Calculated properties

Compound	Symmetry	Case	Method	Remark	Result
α-cristobalite SiO2(101) with 4.9 single silanols per nm²	-	band of the skeletal bend at CH bonded to two C and Hf (the 2nd highest in wavenumber of 3 such; 2 modes per cell) at the reacting site after the step O-H* + Hf(MeCp)2Me(OMe) → O-Hf(MeCp)2Me* + MeOH, 1.6 nm² cell	r²SCAN+rVV10	not checked against measurements; the product may have lower forms	infrared intensity per cell for polarization perpendicular to the surface 0.1 km/mol
HZO (HfZrO4)	No. 7	complex of an aluminum atom occupying a hafnium lattice site and a strontium atom occupying a hafnium lattice site (AlHf–SrHf), polar orthorhombic phase, Hf and Zr in alternate (001) planes, charge -3, atom: O with 1 Al at 1.82 Å, 1 Zr at 2.00 Å and 1 Sr at 2.36 Å, 1.8 Å from the defect	HSE06 ΔSCF on r²SCAN geometries	such values missed their lab check	O 1s binding energy shift with respect to the corresponding site in the pristine bulk -0.90 eV; O 1s binding energy minus its site-averaged value in the defect-free lattice -1.14 eV
SiO2 on Si(110)	-	Si dangling bond (backed by three Si, a centre of the Pb family) near the interface, 0.9 Å into the Si from interface 1, total charge 0, reaction: Si• + H2 → Si-H + H	HISS	one path at one site in one model; the same calculation in HSE06 missed its lab check	ΔE of reaction, isolated reactants to isolated products 1.03 eV
parallel bilayer of GaSe-type AlS on HfS2 sliding from AbC AbbA to AbC BccB stacking	-	site letters run upward, cations lowercase and anions uppercase, layers constrained to equal in-plane lattice constants	r²SCAN+rVV10	not checked against measurements	E_barrier for interlayer sliding out of AbC AbbA stacking 16.98 meV per unit cell; interlayer sliding barrier per unit area leaving AbC AbbA stacking 1.521 meV/Å^2; ΔE_slide out of AbC BccB stacking 7.67 meV per unit cell; peak interlayer shear stress (out of AbC AbbA stacking) 337 MPa
In-Zn-O in the amorphous phase (In:Zn at. ratio 2:1)	-	O atom (bonded to 3 In; 3.66 Å from the defect) at interstitial H (charge +1; as a hydroxyl; nearest metals In at 2.7 Å, In at 2.8 Å, Zn at 2.8 Å, In at 2.9 Å and In at 3.1 Å)	r²SCAN	not checked against measurements; a learned potential made the glass; without the cell's charged background, about 0.2 eV higher per unit of positive charge; with the core hole its sign may differ	initial-state O 1s core-level binding energy shift relative to the O average in the defect-free film -0.07 eV; O 1s binding energy shift in the initial-state approximation, relative to the same atom without the defect 0.24 eV
cubic gallium phosphide	-	aluminum in an interstitial position (Al_i), charge state +1	HSE	-	minimum aluminum–phosphorus separation r_min 2.32 Å; Al–P stretching force constant for the nearest P atom 8.2 eV/Å²; 2nd to 4th shortest Al–P interatomic distance 2.43 Å; Al–P stretching force constant for the 2nd to 4th nearest P atoms 5.1 eV/Å²; minimum aluminum–gallium separation r_min 2.56 Å; Al–Ga stretching force constant for the nearest Ga atom 4.9 eV/Å²
Rh(CH2CHCH2)(CO) + H2S → RhH(CH2CHCH2)(SH)(CO) (gas phase, oxidative addition)	-	-	transition-state theory with Eckart tunneling on CCSD(T)//ωB97X-D3(BJ)	the same calculation in ωB97M-V missed its lab check on rates; in ωB97M-V at 300 °C it's limited by collisions, so only an upper bound; part of the path wasn't followed, so the barrier may be higher; overstated, as the saddle lies below the reactants; may be far slower at low pressure; its basis overbinds saddles with such heavy atoms, so the barrier is probably too low	log10 of the bimolecular rate constant in cm³/(molecule·s) at 100 °C (high-pressure limit) -9.4; log10 of the bimolecular rate constant in cm³/(molecule·s) at 200 °C (high-pressure limit) -9.3; log10 of the bimolecular rate constant in cm³/(molecule·s) at 300 °C (high-pressure limit) -9.3; log10 of the bimolecular rate constant in cm³/(molecule·s) at 400 °C (high-pressure limit) -9.3
gaseous BH(NEtMe)	-	name: (ethylmethylamido)hydridoboron	binary-encounter-Bethe (BEB) theory on G0W0 levels//ωB97X-D3(BJ)	not checked against measurements	⟨σ_ion v⟩ for Maxwellian electrons at kT_e = 2 eV 4.9e-16 m³/s; ⟨σ_ion v⟩ for Maxwellian electrons at kT_e = 3 eV 3.2e-15 m³/s; ⟨σ_ion v⟩ for Maxwellian electrons at kT_e = 5 eV 1.9e-14 m³/s; ⟨σ_ion v⟩ for Maxwellian electrons at kT_e = 10 eV 9.5e-14 m³/s
In-Ga-O in the amorphous phase (In:Ga at. ratio 1:5)	-	O atom (bonded to 3 Ga; 3.04 Å from the defect) at an O vacancy (charge +2; the missing O was bonded to 3 Ga; nearest metals Ga at 1.9 Å, Ga at 1.9 Å, Ga at 2.0 Å, Ga at 3.5 Å and Ga at 3.6 Å)	HSE06 on r²SCAN geometries	such values missed their lab check; a learned potential made the glass	¹⁷O C_Q 4.53 MHz
reaction Si3H8* → SiH3SiH2* + SiH3* on Ru/Si-terminated CsCl-type RuSi(110) precovered with 2.1 tmm per nm²	-	0.97 nm² cell, tmm: trimethylenemethane	harmonic transition-state theory on r²SCAN+rVV10//rev-vdW-DF2	the same calculation in rev-vdW-DF2 missed its lab check on clean surfaces' barriers; a bond is so stretched that an adsorbate may be little more than its pieces; the barrier may be far too high, as the path may not begin at the reactant's lowest pose; the layer rearranges into a higher form than its reference, and a lower one may exist	300 °C reverse rate constant per site at unit coverages, log10(k/s⁻¹) -10.5
hydroxylated rutile SnO2(110) with surface densities of 4.7 terminal and 4.7 bridging OH per nm²	-	O atom (in C2H5O; bonded to C, and to Sn of the surface; accepting 2 H bonds from O) of the adsorbed product of the step OH* + EtOH → OEt* + H2O, surface coverage 0.78 nm⁻²	r²SCAN+rVV10	the product may have lower forms	bonded O–C distance 1.44 Å; adsorbate–substrate bond distance d(O–Sn) 2.02 Å; shortest HB length rHB (H to acceptor, accepted from O–H) 1.74 Å; vertical position with respect to the top non-H surface atom prior to adsorption 0.0 Å
low-density a-InGaZnO4 model with ρ = 5.53 g·cm⁻³	-	O atom (bonded to 1 Ga and 2 Zn; to 1 Ga and 3 Zn without the defect; 2.89 Å from the defect) at interstitial H (charge +1; as a hydroxyl; nearest metals Ga at 2.3 Å, Zn at 2.3 Å, Zn at 2.7 Å, Ga at 2.8 Å and In at 3.0 Å)	r²SCAN	not checked against measurements; a learned potential made the glass; without the cell's charged background, about 0.2 eV higher per unit of positive charge; with the core hole its sign may differ	initial-state O 1s core-level binding energy shift relative to the O average in the defect-free film -0.08 eV; O 1s binding energy shift in the initial-state approximation, relative to the same atom without the defect -0.04 eV
Mo-substituted 2H-WS2 (P63/mmc, 4.17% of W replaced, N_Mo = 7.7×10²⁰ cm⁻³)	-	bulk layered host at its undoped r2SCAN+rVV10 lattice constants, regularly spaced neutral dopants, without spin-orbit effects	TASK on r²SCAN+rVV10 geometries	not checked against measurements	VBM energy of the doped crystal relative to the pristine VBM, after alignment at the host cores -0.007 eV; fraction of spectral weight preserved at the valence band edge 100 %; Mo character at the top of the valence band 4.0 %; CBM shift upon doping, with host-core alignment -0.007 eV; band-unfolding weight of the CBM state 89 %; percentage contribution of molybdenum to the conduction band minimum (CBM) 6.4 %
intermediate of the gas-phase silylation Ta(N(CH3)2)5 + SiH2Cl2 → Ta(N(CH3)2)4(SiHCl2) + HN(CH3)2	-	spin multiplicity 1, reacting bonds limited to the existing Ta-N and the new H-N	ωB97X-D3(BJ)	-	d(H–N) for the bond formed by the reaction 1.03 Å; H–N Mayer BO (bond made in the reaction) 0.88
In-Zn-O in the amorphous phase (In:Zn at. ratio 1:2)	-	O atom (neighbours Zn at 1.96 Å (which has 4 O), Zn at 2.09 Å (4 O), Zn at 2.10 Å (4 O), In at 2.21 Å (5 O); 3.03 Å from the defect) at an O vacancy (charge +2; the missing O was bonded to 4 Zn; nearest metals Zn at 2.0 Å, Zn at 2.4 Å, Zn at 2.8 Å, Zn at 2.8 Å and Zn at 3.1 Å), 1 eV smearing, energy calibration from the experimental ZnO peak position	LAK with a full core hole on r²SCAN geometries	not checked against measurements; a learned potential made the glass; includes a lasting rearrangement of the glass	O K-edge XANES peak height (absolute cross section, peak 1 of 4) 1.09 Mb; O K-edge absorption cross section at the 2nd of 4 peaks 0.75 Mb; absolute height of the 3rd of 4 oxygen K-edge absorption peaks 0.42 Mb; peak absorption cross section σ_peak at the oxygen K edge (4th peak out of 4) 0.43 Mb
polar orthorhombic (Pca21) ZrO2 with Gd on 12.5% of the cation sites and compensating vacancies on 3.12% of the O sites	-	(001) film, εxx = εyy = +2%, single SQS cell (Zr28Gd4O62)	GGA-PBEsol	not checked against measurements; a more distorted form of the stress-free polar phase is lower	unit-cell edge length a 5.384 Å; b-axis lattice parameter 5.201 Å; c-axis lattice constant 5.086 Å
thermal ALD of CuAl on Al/Cu-terminated η2-CuAl(001) (axes b < c < a) from Cu(dmap)2, then Al(CH3)2Cl, then H2	-	doses: 10 Pa for 2 s then 100 Pa for 10 s then 100 Pa for 10 s, with 5 s purges, dmap: 1-dimethylamino-2-propoxide	a mean-field microkinetic model on rev-vdW-DF2 (worse than guessing on published processes)	this model missed its lab check; growth from the precursor alone may be false; the precursor already loosens a ligand as it lands; the model has no sink for the precursor's carbon, so any that stays limits growth; saturation is unsure, as dense layers rebuild the surface; by-products leave only because the model's crowding weakens their binding; unlimited, CVD-like growth from an endless supply of gas, off the film's composition, with solid C favoured; the amount may depend on the film's assumed reach	net Al loading per cycle at T = 400 °C 280 atoms/nm²; net Cu loading per cycle at T = 400 °C 1200 atoms/nm²
adsorbate-free Al (111) facet	-	C atom (bonded to 3 F and C; one of 2 alike) of intact adsorbed hexafluoroacetylacetone (enol), surface coverage 0.91 nm⁻²	r²SCAN on r²SCAN+rVV10 geometries	-	C Bader charge (ground state) 1.82 e; QTAIM charge of C in the presence of the core hole, including the hole's charge 0.78 e; number of electrons gained by the adsorbate on core-hole formation from Bader analysis, which overestimates the charge transfer 0.56; range of initial-state C 1s core-level shifts among like atoms (max − min) 0.22 eV
O vacancy with added H and OH near the interface of nitrided SiO2 on the polar faces of 4H-SiC	-	0.9 Å past interface 1 into nitrided amorphous SiO2 on the 4H-SiC(0001) Si face	r²SCAN	one site in one model; this method missed its lab check	oxygen-hydrogen bond length, charge state 0 0.962 Å; oxygen–hydrogen harmonic stretching wavenumber, charge state 0 3797 cm^-1; anharmonic oxygen-hydrogen stretching wavenumber, charge 0 3622 cm^-1; harmonic O–²H stretching frequency, charge state 0 2765 cm^-1; anharmonic ν(O-D), q = 0 2671 cm^-1
amorphous Si2N2O with 1.7 NH2, 3.4 OH and 3.4 NH per nm²	-	surface O atom (bonded to H and Si, and to Hf of the adsorbate; donating an H bond to O; 1.1 Å below the adsorbate-free surface's top heavy atom) beside intact adsorbed Hf(NMe2)4, coverage 0.85 per nm²	r²SCAN ΔSCF on r²SCAN+rVV10 geometries	its lab check passed, but had no case like this; one small patch, and a learned potential made the glass; the surface is metastable, as it has a lower form	EB(O 1s) (adsorbate-free surface E_vac = 0, calibrated to one experimental line) 537.20 eV; XPS chemical shift of O 1s from the substrate component 0.85 eV; O 1s BE shift from the substrate line (initial-state part only) 0.65 eV; core-hole screening contribution to the O 1s BE shift relative to the substrate signal 0.20 eV
amorphous In-Ga oxide (In:Ga = 3:1)	-	In atom (bonded to 5 O; 3.85 Å from the defect) at an O vacancy with one H 2.3 Å away (charge -1; as H on metal; the missing O was bonded to 4 In; the metals nearest to the vacant site are Ga at 1.6 Å, In at 2.2 Å, In at 2.3 Å, In at 2.6 Å and In at 3.7 Å)	r²SCAN	such values missed their lab check, which had only other elements; a learned potential made the glass; it may ionize in a larger cell; metals trap two of the electrons, and in HSE06 such forms are almost never as stable as charge +1; the sign means little, as η is near 1	¹¹⁵In quadrupolar coupling constant C_Q -232 MHz; asymmetry ηQ of the quadrupole coupling tensor 0.96
the reaction MoO2* → MoO* + O* on Si-terminated tetragonal MoSi2(112) precovered with 16.9 Si per nm²	-	1.24 nm² cell	harmonic transition-state theory on r²SCAN+rVV10//rev-vdW-DF2	the same calculation in rev-vdW-DF2 missed its lab check on clean surfaces' barriers; the surface itself rearranges; the layer rearranges into a lower form than its reference; the layer has a lower arrangement that the search missed; the barrier may be far too high, as the path may not begin at the reactant's lowest pose; the saddle has no imaginary mode on a rigid slab; counts from the reactant's rearranged layer	log10(kf/s⁻¹) at 200 °C 8.2; log10(kf/s⁻¹) at 300 °C 8.9; log10(kf/s⁻¹) at 400 °C 9.5; 300 °C reverse rate constant per site at unit coverages, log10(k/s⁻¹) 7.6
Rh(100): C2H2* → 2 CH*	-	-	rev-vdW-DF2	-	d(C–C) at the saddle point for the bond being cleaved 1.89 Å; imaginary frequency of the transition state (magnitude, rigid slab) 399 cm^-1; net atomic Bader charges summed over the adsorbate in the transition state -0.51 e; ZPE difference between transition state and initial state -0.07 eV
Ga-Zn-O in the amorphous phase (Ga:Zn at. ratio 5:1)	-	O atom (bonded to 3 Ga at 1.87 to 1.91 Å), pristine, quenched model 7	r²SCAN	such values missed their lab check; a learned potential made the glass	¹⁷O C_Q 5.91 MHz; asymmetry ηQ of the quadrupole coupling tensor 0.34